NaCoF3 (space group Cmcm) | r2SCAN+U shifted to the HSE06 gap | refractive index at long wavelengths: 1.48 | electronic permittivity: 2.18 | refractive index at 589 nm: 1.49 | birefringence at long wavelengths: 0.017 | birefringence at 589 nm: 0.018 | Abbe number: 73 [experiment: NaCoF3 (Pnma): refractive index = 1.455 (at 589 nm)]
La4Cu6MgS10 (space group P-1) | r2SCAN shifted to the HSE06 gap | refractive index at long wavelengths: 2.73 | electronic permittivity: 7.45 | refractive index at 589 nm: 2.97 | birefringence at long wavelengths: 0.071 | birefringence at 589 nm: 0.102 | onset of direct absorption at 1 per μm: 2.77 eV
AlTeI (space group C2/m) | r2SCAN shifted to the HSE06 gap + SOC | refractive index at long wavelengths: 2.31 | electronic permittivity: 5.32 | refractive index at 589 nm: 2.45 | birefringence at long wavelengths: 0.116 | birefringence at 589 nm: 0.145 | onset of direct absorption at 1 per μm: 2.65 eV
C7H5N4Tl (space group C2/c) | r2SCAN+rVV10 shifted to the HSE06 gap | refractive index at long wavelengths: 1.92 | electronic permittivity: 3.69 | refractive index at 589 nm: 1.99 | birefringence at long wavelengths: 0.325 | birefringence at 589 nm: 0.374 | Abbe number: 19
Ba$_2$Mg$_{12}$Si$_7$ (space group P-3) | r2SCAN shifted to the HSE06 gap | refractive index at long wavelengths: 4.44 | electronic permittivity: 19.7 | refractive index at 589 nm: 5.23 | birefringence at long wavelengths: 0.142 | birefringence at 589 nm: 0.272 | onset of direct absorption at 1 per μm: 0.65 eV
C$_{16}$H$_{38}$Br$_2$N$_2$O$_2$ (space group P-1) | r2SCAN+rVV10 shifted to the HSE06 gap | refractive index at long wavelengths: 1.62 | electronic permittivity: 2.62 | refractive index at 589 nm: 1.64 | birefringence at long wavelengths: 0.017 | birefringence at 589 nm: 0.018 | Abbe number: 56
Sr$_6$SbAs$_2$P (space group P2$_1$/c) | r2SCAN+rVV10 shifted to the HSE06 gap | refractive index at long wavelengths: 2.68 | electronic permittivity: 7.21 | refractive index at 589 nm: 3.61 | birefringence at long wavelengths: 0.071 | birefringence at 589 nm: 0.445 | onset of direct absorption at 1 per μm: 1.61 eV
In2SnMoO8 (space group Cmmm) | r2SCAN shifted to the HSE06 gap | refractive index at long wavelengths: 2.26 | electronic permittivity: 5.11 | refractive index at 589 nm: 2.39 | birefringence at long wavelengths: 0.252 | birefringence at 589 nm: 0.291 | onset of direct absorption at 1 per μm: 3.07 eV
Na$_3$LiBr$_4$ (space group Cmmm) | r2SCAN+rVV10 shifted to the HSE06 gap | refractive index at long wavelengths: 1.72 | electronic permittivity: 2.96 | refractive index at 589 nm: 1.75 | birefringence at long wavelengths: 0.001 | birefringence at 589 nm: 0.001 | Abbe number: 37
C$_8$H$_7$NO$_4$S (space group P-1) | r2SCAN+rVV10 shifted to the HSE06 gap | refractive index at long wavelengths: 1.95 | electronic permittivity: 3.80 | refractive index at 589 nm: 2.15 | birefringence at long wavelengths: 0.775 | birefringence at 589 nm: 1.176 | onset of direct absorption at 1 per μm: 2.70 eV
Mg$_2$HgTe$_3$ (space group Cc) | r2SCAN+rVV10 shifted to the HSE06 gap | refractive index at long wavelengths: 2.57 | electronic permittivity: 6.59 | refractive index at 589 nm: 3.02 | birefringence at long wavelengths: 0.024 | birefringence at 589 nm: 0.102 | onset of direct absorption at 1 per μm: 2.11 eV
Fe(SeO$_4$)F (space group C2/c) | r2SCAN+U shifted to the HSE06 gap | refractive index at long wavelengths: 1.84 | electronic permittivity: 3.39 | refractive index at 589 nm: 1.89 | birefringence at long wavelengths: 0.058 | birefringence at 589 nm: 0.075 | Abbe number: 22
RbGe3TaO9 (space group P-6c2) | r2SCAN shifted to the HSE06 gap | refractive index at long wavelengths: 1.71 | electronic permittivity: 2.92 | refractive index at 589 nm: 1.73 | birefringence at long wavelengths: 0.026 | birefringence at 589 nm: 0.030 | Abbe number: 43
MnZrNbO6 (space group P42nm) | r2SCAN+U shifted to the HSE06 gap | refractive index at long wavelengths: 2.23 | electronic permittivity: 4.95 | refractive index at 589 nm: 2.31 | birefringence at long wavelengths: 0.200 | birefringence at 589 nm: 0.216 | Abbe number: 18
ZnNi$_3$(P$_2$O$_7$)$_2$ (space group P2$_1$/c) | r2SCAN+U shifted to the HSE06 gap | refractive index at long wavelengths: 1.75 | electronic permittivity: 3.05 | refractive index at 589 nm: 1.76 | birefringence at long wavelengths: 0.003 | birefringence at 589 nm: 0.004 | Abbe number: 60
Cs$_2$LiScCl$_6$ (space group R-3m) | r2SCAN+rVV10 shifted to the HSE06 gap | refractive index at long wavelengths: 1.74 | electronic permittivity: 3.03 | refractive index at 589 nm: 1.77 | birefringence at long wavelengths: 0.005 | birefringence at 589 nm: 0.006 | Abbe number: 39